Simulation summary

formula & space group & system & functional & remark & CBM depth below vacuum [eV] & measured \\
\hline
InGaAl2P4 & Cm & (010) surface, 7.9 Å film & PBE & - & 4.1 & - \\
tetragonal NaLuO2(001) slab & I41/amd & t_film = 5.0 Å & PBE & - & 1.7 & - \\
orthorhombic tantalum(V) oxide(010) slab & Pmmn & t_film = 13.1 Å & PBEsol & - & 4.7 & Ta2O5 (phase not stated): electron affinity = 3.2 eV \\
lithium fluoride(110) slab & - & t_film = 15.6 Å & HSE06@PBE & - & 0.9 & LiF (Fm-3m): electron affinity = 1 eV (nanostructure, 15 nm nanocrystalline film on Si(001), not epitaxial, (e) \\
BAlN2 & - & (11-20)-oriented film, approximately 9 Å thick, indexed in the ordered unit cell, with In on the outermost Al sites & PBEsol & - & 3.4 & - \\
zinc-blende AlAs & F-43m & (110) surface, 14.1 Å film & PBE & - & 4.3 & AlAs (F-43m): electron affinity = 3.5 eV (300 K) \\
α-platinum(IV) oxide & P-3m1 & isolated sheet, 2 ML & HSE06@PBE & - & 5.0 & - \\
trigonal Al3NPAs(11-20) slab & P3m1 & t_film = 3.7 Å & WC & - & 3.7 & - \\
InAlSb2 & P3m1 & (11-20) surface, 8.9 Å film & LDA & - & 4.1 & - \\
tetragonal thorium oxide sulfide(100) slab & P4/nmm & t_film = 5.9 Å & r²SCAN & - & 2.6 & - \\
Sn6MgZnO8 & - & isolated sheet & PBEsol & doubtful & 2.3 & - \\
lead(II) telluride & - & (010)-oriented film, thickness t ≈ 8 Å & LDA & - & 4.4 & - \\
tetradymite-type Sb2SeTe2 & - & isolated sheet, 3 ML & LDA & - & 4.7 & - \\
Ga2NP & P3m1 & (11-20) surface, 5.3 Å film & r²SCAN & - & 4.2 & - \\
gallium(III) phosphide(110) slab & - & t_film = 7.7 Å & revPBE & - & 3.9 & electron affinity = 3.45 eV (single crystal, (110) face, cleaved surface, approximate preliminary value, photoemission) \\
monoclinic Hf3ZrSe8 & C2/m & isolated sheet, 2 ML & r2SCAN+D3(BJ) & - & 5.1 & - \\